Formula	Space group	System	Theory	Remark	Result
HfO2	-	Co migration by the interstitial mechanism, polar orthorhombic, charge +3	r²SCAN	At the highest saddle the closed shell isn't the lowest electronic state; If the spin changes on the way, to 4 unpaired electrons, the barrier in r2SCAN could be as low as 2.86 eV; If the spin changes on the way, to 4 unpaired electrons, the barrier in HSE06 could be as low as 2.84 eV; If the spin changes on the way, to 2 unpaired electrons, the barrier in r2SCAN in the smaller cell could be as low as 3.11 eV; this method missed its lab check	migration barrier (along [0 0 1]) 3.52 eV
calcium tungsten oxide	I41/a, No. 88	vacancy-mediated calcium self-diffusion, ion charge: 2, path: the easiest	HSE06 on a learned potential's paths	-	migration barrier 1.85 eV
rhombohedral lithium metatantalate	R3c, No. 161	copper diffusing interstitially, q=+1	HSE06	-	migration barrier (within the (0 0 1) plane) 0.76 eV
zircon-type hafnium orthosilicate	-	argon diffusing interstitially, q=0	HSE06	this method missed its lab check	migration barrier (along [0 0 1]) 0.02 eV
zincblende gallium(III) arsenide	F-43m, No. 216	bromine diffusing interstitially, q=-1	r²SCAN	-	migration barrier (in all three dimensions) 0.82 eV
zincblende aluminium arsenide	-	titanium diffusing interstitially, q=+1, unpaired electrons: 3	r²SCAN	-	migration barrier (in all three dimensions) 1.96 eV
zincblende gallium(III) phosphide	-	calcium diffusing interstitially, q=+2	RPA+ on r2SCAN's orbitals	-	migration barrier (in all three dimensions) 1.63 eV
orthorhombic disilicon dinitride oxide	Cmc21, No. 36	gallium diffusing interstitially, q=+1	HSE06	-	migration barrier (along [0 0 1]) 0.60 eV
bulk 2H-molybdenum(IV) sulfide	-	iron diffusing interstitially, q=+1, unpaired electrons: 3	RPA+ on HSE06's orbitals	The program warned of gap_may_close; this method missed its lab check	migration barrier (within the (0 0 1) plane) 0.35 eV
zincblende boron monoarsenide	F-43m, No. 216	tin diffusing interstitially, q=0	HSE06	-	migration barrier (in all three dimensions) 2.85 eV
GeO2	-	Li migration by the interstitial mechanism, α-quartz, charge +1	CCSD(T) embedded in RPA+	this method missed its lab check	migration barrier (along [0 0 1]) 0.19 eV
bulk 2H-tungsten(IV) selenide	P63/mmc, No. 194	Va_Se-mediated Cl_Se diffusion, q=+1	HSE06	-	migration barrier (within the (0 0 1) plane) 3.29 eV; top of the highest hop in which the guest moves 2.86 eV
α-quartz silicon dioxide	-	gold diffusing interstitially, q=-1	RPA+ on HSE06's orbitals	this method missed its lab check	migration barrier (along [0 0 1]) 0.40 eV
zincblende zinc(II) selenide	-	silver diffusing interstitially, q=+1	RPA+ on HSE06's orbitals	this method missed its lab check	migration barrier (in all three dimensions) 0.32 eV
Y3Al5O12	Ia-3d	N migration by the vacancy mechanism, garnet, on O's site, paired with a vacancy of O, charge +1	HSE06	-	migration barrier (in all three dimensions) 1.33 eV; top of the highest hop in which the guest moves 0.99 eV
4H-carborundum	-	potassium diffusing interstitially, q=+1	RPA+ on HSE06's orbitals	r2SCAN's barrier changed by -0.42 eV from the smaller supercell to the larger, so it may not be converged in the cell's size; At the highest saddle the closed shell isn't the lowest electronic state; r2SCAN's value in the smaller cell, where this and the later corrections are taken, differs from the larger cell's by 0.43 eV; this method missed its lab check	migration barrier (within the (0 0 1) plane) 1.98 eV
monoclinic zirconium oxide	-	copper diffusing interstitially, q=+1	RPA+ on r2SCAN's orbitals	this method missed its lab check	migration barrier (within the (1 0 0) plane) 1.87 eV
β-gallia	-	copper diffusing interstitially, q=+1	CCSD(T) embedded in RPA+	this method missed its lab check	migration barrier (along [0 1 0]) 0.13 eV
ordered zincblende GaInAs2	-	Va_As-mediated P_As diffusion, q=+1	RPA+ on r2SCAN's orbitals	r2SCAN's gap at that k-point is only 0.44 eV in one structure, and the RPA is unsure at small gaps; this method missed its lab check	migration barrier (within the (0 0 1) plane) 2.46 eV
diamond-cubic elemental silicon	Fd-3m, No. 227	Va_Si-mediated S_Si diffusion, q=0	HSE06	By r2SCAN's final energies the form with 2 unpaired electrons is 0.03 eV lower, but its own barrier failed a test; By HSE06's final energies the form with 2 unpaired electrons is 0.12 eV lower, but its own barrier failed a test	migration barrier (in all three dimensions) 2.03 eV; top of the highest hop in which the guest moves 1.69 eV
wurtzite gallium(III) nitride	-	potassium diffusing interstitially, q=+1	RPA+ on HSE06's orbitals	r2SCAN's value in the smaller cell, where this and the later corrections are taken, differs from the larger cell's by 0.29 eV; this method missed its lab check	migration barrier (within the (0 0 1) plane) 0.47 eV
hexagonal boron nitride	-	silver diffusing interstitially, q=0, unpaired electrons: 1	RPA+ on r2SCAN's orbitals	The program warned of lost_moment; this method missed its lab check	migration barrier (within the (0 0 1) plane) 0.05 eV
Al6Ba2O11	Pnnm, No. 58	vacancy-mediated barium self-diffusion, ion charge: 2, path: the easiest	HSE06 on a learned potential's paths	-	migration barrier 2.20 eV
fluorite-type calcium difluoride	Fm-3m, No. 225	carbon diffusing interstitially, q=-2, unpaired electrons: 2	r²SCAN	In r2SCAN a form with the displaced host atom further from the guest, or the host further rearranged, lies up to 0.3 eV below the lowest compact form	migration barrier (within the (1 1 1) plane) 0.56 eV; upper bound on the migration barrier (in all three dimensions) 0.71 eV
MgO	-	Al migration by the vacancy mechanism, rock-salt, on Mg's site, paired with a vacancy of Mg, charge -1	RPA+ on HSE06's orbitals	this method missed its lab check	migration barrier (in all three dimensions) 2.22 eV
disodium selenite	P21/c, No. 14	sodium diffusing interstitially, ion charge: 1, path: the easiest	r2SCAN on a learned potential's paths	-	migration barrier 0.35 eV
Cd4Te3Se	P-43m	Cd migration by the interstitial mechanism, charge: 2, path: the easiest	HSE06 on a learned potential's paths	-	migration barrier 0.56 eV
rutile stannic oxide	P42/mnm, No. 136	aluminum diffusing interstitially, q=+3	HSE06	-	migration barrier (along [0 0 1]) 0.20 eV
ordered zincblende SiGe	-	fluorine diffusing interstitially, q=-1	CCSD(T) embedded in RPA+	The region's orbitals weren't clearly set apart from the rest in both structures, so the two regions may not be alike; The program warned of embedding_orbital_count_uncertain; not checked against measurements	migration barrier (in all three dimensions) 0.92 eV
zincblende indium(III) phosphide	-	tin diffusing interstitially, q=+2	RPA+ on HSE06's orbitals	-	migration barrier (in all three dimensions) 0.88 eV
In2O3	Ia-3	Mo migration by the interstitial mechanism, bixbyite, charge +3, unpaired electrons: 3	HSE06	At the lowest form or the saddle a carrier is only weakly bound, and spreads over much of the supercell	migration barrier (in all three dimensions) 2.22 eV
wurtzite beryllia	-	fluorine diffusing interstitially, q=-1	RPA+ on r2SCAN's orbitals	this method missed its lab check	migration barrier (within the (0 0 1) plane) 0.59 eV